Computed values

Crystal, Space group, Functional, Remark, Formation energy [eV/atom]
Sr2Ag2Ga, C2/c, SOGGA, doubtful: it includes the strain energy of another functional's geometry, -0.28